[revPBE] orthorhombic WTaIrPt in Pmm2, no. 25: density of states within about 0.2 eV of the Fermi level = 0.678 states/eV per atom, mean Fermi velocity = 4.140 10⁵ m/s